slab model of the orthorhombic Pca21 ZrO2 (001) surface (free-standing, 6 cation layers), P ∥ c, 1×2 lateral cell, 2 OH⁻ on the positive end and 2 H⁺ on the negative end, 1 Zr replaced by Al and 1 O replaced by F per 53 Å² cell, dopants in cation layer 1 counted from the positive face
functional: r2SCAN+rVV10
remark: not checked against measurements
avg. effective CN of Al: 4.9
average Al bond length: 1.847 Å
mean Al Bader charge: 2.50 e
average number of cation neighbors of F: 2
average F bond length: 2.020 Å
mean F Bader charge: -0.85 e